{"formula": "KMg2Cd2Sb3", "sg": "R-3m", "xc": "DFT (r2SCAN)", "mh* (harmonic average over directions) [m0]": 0.124}
{"formula": "SiS", "sg": "Cmc21", "case": "+1% biaxial strain in the (010) plane", "xc": "rVV10", "cell length a [Å]": 3.390, "lattice parameter b [Å]": 13.32, "unit-cell parameter c [Å]": 4.013, "density [g cm⁻³]": 2.205, "mean nearest-neighbour distance [Å]": 2.187, "minimum distance from S to its nearest neighbors [Å]": 2.187, "measured": "unstrained SiS (phase not stated): density = 1.853 g/cm³ (288 K)"}